* Cd4MgCa (F-43m), wavelength: 300, thickness: 10: PBEsol, for the best-conducting or the mean polarisation first plasmon energy Ep (best-conducting or mean polarisation) 8.40 eV
* HfTa3N6 (C2/m), wavelength: 633, thickness: 10: PBE, for the best-conducting or the mean polarisation first plasmon energy Ep (best-conducting or mean polarisation) 1.31 eV
* 1T-tantalum(IV) telluride (P-3m1): r²SCAN+rVV10, for the best-conducting or the mean polarisation first plasmon energy Ep (best-conducting or mean polarisation) 18.59 eV
* Cu2CaP2 (I4/mmm): r²SCAN, for the best-conducting or the mean polarisation first plasmon energy Ep (best-conducting or mean polarisation) 17.03 eV
* AlBa2GeF2 (P63/mmc): r²SCAN+rVV10, for the best-conducting or the mean polarisation first plasmon energy Ep (best-conducting or mean polarisation) 0.87 eV
* PtZnSn (F-43m): r²SCAN, for the best-conducting or the mean polarisation first plasmon energy Ep (best-conducting or mean polarisation) 14.75 eV
* MnP-type PtGe (Pnma): r²SCAN, for the best-conducting or the mean polarisation (remark: above a zero of ε1 at 1.42 eV that is too damped to count) first plasmon energy Ep (best-conducting or mean polarisation) 19.15 eV
* Ag2IrBr6 (P-31m): r²SCAN, for the best-conducting or the mean polarisation first plasmon energy Ep (best-conducting or mean polarisation) 0.90 eV
* Li2Sb (Fm-3m): r²SCAN, for the best-conducting or the mean polarisation first plasmon energy Ep (best-conducting or mean polarisation) 2.46 eV
* NbS3 (niobium trisulphide) (P21/m): r²SCAN, for the best-conducting or the mean polarisation first plasmon energy Ep (best-conducting or mean polarisation) 8.74 eV
* Bi6SrTe (P4/mmm): r²SCAN, for the best-conducting or the mean polarisation first plasmon energy Ep (best-conducting or mean polarisation) 4.48 eV
* SnMo3Nb3Si (R3): r²SCAN+rVV10, for the best-conducting or the mean polarisation first plasmon energy Ep (best-conducting or mean polarisation) 20.64 eV
* Mg3Sr2Li (P63/mmc), wavelength: 300, thickness: 10: PBE, for the best-conducting or the mean polarisation first plasmon energy Ep (best-conducting or mean polarisation) 8.82 eV
* LiCa2Pt (Fm-3m): r²SCAN, for the best-conducting or the mean polarisation (remark: above a zero of ε1 at 2.71 eV that is too damped to count) first plasmon energy Ep (best-conducting or mean polarisation) 5.48 eV
* Rh2CaNa5Ge2 (P4mm): r²SCAN, for the best-conducting or the mean polarisation first plasmon energy Ep (best-conducting or mean polarisation) 6.61 eV
* TiTeSe (P3m1): r²SCAN, for the best-conducting or the mean polarisation first plasmon energy Ep (best-conducting or mean polarisation) 6.36 eV